Simulation summary

## corundum (Al2O3), C_Al–O_i pair, charge +1, C1 symmetry
r²SCAN results
average distance between the defect C atom and 4 neighboring O atoms: 1.402 angstrom
2nd-shortest O-C bond distance at the defect site: 1.401 angstrom
net spin magnetic moment: 0 μ_B